| Formula | Symmetry | Case | Functional | Result |
|---|---|---|---|---|
| tetragonal BaLa₂Nb₂O₉ | I4/mmm, tetragonal | -0.5% uniaxial strain along [100] | DFT (r2SCAN) | electron effective mass 0.45 m_e |
| Fe4CoIn2 | R-3m | -0.75% uniaxial strain along [0001] | DFT (PBEsol) | volume 13.3 Å³/atom |
| tetragonal BaSr₂Ca₃ | P4/mmm, tetragonal | +2% biaxial strain in the (100) plane | hybrid DFT (HSE06) | calculated band gap 0.00 eV |
| monoclinic Ba₄Sr₃MgGe₄ | Pm, monoclinic | +2.25% biaxial strain in the (001) plane | DFT (r2SCAN) | volume 35.2 Å³/atom |